DFT results

Formula & System & Method & Remark & Interatomic distance of the F-Si bond (adsorbate to substrate) [Å] \\
\hline
Si(100)-(2×1) with the dangling bond of every dimer atom saturated by one Cl & F atom (bonded to Si of the surface; 2.0 Å below the adsorbate-free surface's top heavy atom) of reacted SF4 (split into F2S (with no bond to the surface) and 2 × F (on Si)), adsorbed at a surface density of 0.85 × 10¹⁴ per cm² & r²SCAN+rVV10 & other products may be lower & 1.62 \\